Q: What does r2SCAN+D3(BJ) give for B<sub>5</sub>PAs<sub>3</sub>Sb (space group R3m, No. 160) (+1% biaxial strain in the (0001) plane)?
A: The electron effective mass m* is 0.32 m₀.